amorphous InGaZnO4, In atom (bonded to 5 O; to 6 O without the defect; 2.61 Å from the defect) at an O vacancy holding one H (charge +1; as H on metal; the missing O was bonded to 3 In and 1 Ga; nearest metals Ga at 1.9 Å, In at 2.2 Å, In at 2.4 Å, In at 2.6 Å and Ga at 3.6 Å) / DFT (r2SCAN) (remark: such values missed their lab check, which had only other elements; a learned potential made the glass; the sign means little, as η is near 1) / ¹¹⁵In quadrupolar coupling constant C_Q: 169 MHz / EFG asymmetry parameter η: 0.97